Calculated properties

Compound  Space group  Functional  Local spin moment on Yb [μ_B]
tetragonal ytterbium phosphate  No. 141  HSEsol  0.99